First-principles data

At the HSE06 level, KNbTe₂ in P6₃/mmc, #194 shows a theoretical lowest direct bandgap of 0.96 eV and a theoretical Eg^SOC of 0.83 eV.